Simulation summary

- PtBr$_{2}$ClI [C2/m]: HSE06+D3(BJ) (remark: doubtful) enthalpy of mixing ΔH$_{mix}$ from the C2/m end members PtCl$_{3}$I and PtBr$_{3}$I 16.69 meV atom⁻¹